DFT results

Q: What does DFT (r2SCAN) give for TiGeSi [Fdd2, no. 43]?
A: The formation enthalpy is -0.4 eV atom⁻¹.

Task: estimate the DFT (r2SCAN) result for Ti2Ni2Be15 [R-3m, no. 166].
Answer: formation enthalpy -0.3 eV atom⁻¹